Computed values

crystal  symmetry  case  functional  remark  result
(100) face of silicon, 2×1 reconstructed and covered with one hydrogen per dimer atom, after gaining 5.1 HCl units per square nanometer  -  recoil ejection of SiH3 from the surface, kick along the outward normal to the group SiH3 as a whole, which has 1 Si-Si bond to the surface and whose Si lies 2.39 Å below the highest atom, 1.18 nm² cell at 0 K  r2SCAN  -  length of its Si-Si bond to the surface (before the kick) 2.35 Å; average length of the Si-H bonds within the group before the kick 1.48 Å; sum of Bader charges over the group's atoms prior to recoil 0.10 e
SiO2(0001) (α-quartz) bearing 9.7 F nm⁻²  -  etch step (*O)SiF3 + F(g) → *O• + SiF4(g) (F• breaking the last Si-O back bond, from the Si side; once the site has reacted with 1 HF), 1.44 nm² cell  RPBE//r²SCAN+rVV10  r2SCAN+rVV10 missed its lab check on barriers; semilocal DFT tends to lower or remove radicals' barriers  activation energy from the adsorbed state 0.17 eV; transition-state energy relative to the separated reactants 0.16 eV; reverse activation barrier relative to the adsorbed products 1.44 eV; overall barrier including desorption (largest rise from any state to a later one) 0.17 eV
non-crystalline In-Zn oxide of metal composition In:Zn = 1:1  -  O atom (bonded to 3 In and 1 Zn; 2.79 Å from the defect) at an O vacancy (charge 0; the missing O was bonded to 4 In; nearest metals In at 1.4 Å, In at 2.0 Å, In at 2.4 Å, In at 2.5 Å and Zn at 3.3 Å)  LAK on r²SCAN geometries  such values missed their lab check; a learned potential made the glass  ¹⁷O QCC (C_Q) 2.89 MHz
Ga-doped Pbcn Hf0.75Zr0.25O2 (12.5 cat.% Ga) with compensating O vacancies on 3.12% of O sites  -  stress-free, one quasi-random Hf21Zr7Ga4O62 cell  r²SCAN+rVV10  -  ECN(Ga) 4.9; d_mean(Ga), bond length 1.932 Å; ECN(Hf) 5.7; d_mean(Hf), bond length 2.073 Å; ECN(Zr) 5.8; d_mean(Zr), bond length 2.101 Å
non-crystalline Ga-Zn oxide of metal composition Ga:Zn = 1:5  -  Ga atom (with a share of the trapped electrons; neighbours O at 1.89, 1.92 and 1.94 Å; nearest metal Zn at 2.46 Å; 1.58 Å from the defect) at an O vacancy holding one H (charge -1; as H on metal; the missing O was bonded to 1 Ga and 3 Zn; nearest metals Ga at 1.6 Å, Zn at 1.7 Å, Zn at 2.1 Å, Zn at 2.2 Å and Zn at 3.0 Å)  HSE06 on r²SCAN geometries  such values missed their lab check; a learned potential made the glass; it may ionize in a larger cell; metals trap two of the electrons, and in HSE06 such forms are almost never as stable as charge +1  C_Q(⁷¹Ga) -19.7 MHz; EFG tensor asymmetry 0.46
ordered Hf0.5Zr0.5O2  P2_1  substitutional beryllium impurity at the hafnium site, an ordered alloy, in the growth that favours it most, with chemical potentials relative to the elements of -4.85 eV for Be and -9.21 eV for Hf  r²SCAN with HSE06 band edges  not checked against measurements  E_f(q = 0, E_F = E_VBM) 4.06 eV; E_f(q = -2, E_F = E_VBM) 7.02 eV; formation energy (E_F = E_g/2) 1.31 eV
Al(EtCp)Cl adsorbed on Al/Ru-terminated RuAl(110)  -  -  rev-vdW-DF2  an adsorbate's ring lies on the surface, and has nearly left its metal; some starts fell apart, so it may be short-lived  intramolecular Al–Cl bond length of the adsorbed species 2.15 Å
reaction Rh(C2H4)2(acac)* → Rh(C2H4)(acac)* + C2H4* on Rh(111) precovered with 10.2 Si per nm²  -  1.57 nm² cell, acac: acetylacetonate  harmonic transition-state theory on optB88-vdW//rev-vdW-DF2  the same calculation in rev-vdW-DF2 missed its lab check on clean surfaces' barriers; no saddle was found on the path; may be too fast, as any rise to the separated fragments isn't counted; further bonds break past the saddle  base-10 logarithm of the reactive sticking coefficient at 300 °C 0.0
fluorinated β-Ga2O3(010), θ(F) = 11.6 nm⁻²  -  ligand transfer F* + BCl3 → Cl* + BFCl2, which hands Cl to a top Ga atom (originally bonded to 3 F and 2 O), 1.37 nm² cell  r²SCAN+rVV10  not checked against measurements; the surface is metastable, as it has a lower form  adsorption energy E_ads prior to reaction, with negative values for exothermic adsorption -1.56 eV
decomposition of surface-bound HCHO to surface-bound CH2 and oxygen adatom on Ir(100)  -  -  rev-vdW-DF2  this method missed its lab check  activation barrier relative to the adsorbed reactant 0.81 eV; TS energy vs. gas-phase reactant -0.67 eV
zinc-blende GaP  F-43m  substitutional technetium impurity at the gallium site, charge -1, spin 1/2, about C3v symmetry, nucleus: P with 1 Tc at 2.29 Å and 3 Ga at 2.34 to 2.37 Å, 2.29 Å from the atom with the most spin, mean of 3 alike  r²SCAN on HSE06 geometries  -  net spin within the atom's Voronoi cell 0.028 electrons
zinc-blende GaAs  F-43m  nitrogen-selenium pair (N_As–Se_As), charge 0, spin 1/2, about Cs symmetry, nucleus: Se with 4 Ga at 2.53 to 2.70 Å, part of the defect, 2.7 Å from the atom with the most spin  HSE06  this charge is never the stable one; the cell is far too small for this state; rough, as it's sensitive to the k-mesh; the isotropic part lacks core polarization; in a test radical the isotropic part was over 25% off the all-electron value  isotropic ⁷⁷Se hyperfine coupling constant 67.6 MHz; ⁷⁷Se dipolar hyperfine constant T (A∥ = A_iso + 2T) 5.61 MHz